Crystal  Symmetry  Theory  Step in the vacuum level across a free layer [eV]
Ba3Bi3Ge2H3O3  #12  r²SCAN+rVV10  0.00
C  #71  r²SCAN+rVV10  0.00